Simulation summary

* Si(100)-(2×1), with one H on each dimer atom, etch step (*O)2(*SiH)SiH + HCl(g) → (*O)2SiHCl + *SiH2 (HCl breaking the Si-Si dimer bond; O inserted in two of its back bonds), 1.18 nm² cell: r2SCAN+rVV10 length of the newly formed Si-Cl bond in the product 2.04 angstrom, length of the newly formed Si-H bond in the product 1.48 angstrom
* a-SiO<sub>2</sub> with a surface Si-CH<sub>3</sub> concentration of 4.1 × 10¹⁴ cm⁻², etch step (*O)2Si(CH3)2 + HCl(g) → (*O)SiCl(CH3)2 + *OH (HCl breaking the Si-O back bond), at the Si that starts bonded to O at 1.64, O at 1.65, C at 1.84 and C at 1.85 Å, whose 1.65 Å bond breaks, 1.45 nm² cell: r2SCAN+rVV10 (remark: may include the release of crowding strain; one patch of a glass that a learned potential made; one site of one small amorphous model) length of the newly formed Si–Cl bond in the product 2.12 angstrom, length of the newly formed O–H bond in the product 0.96 angstrom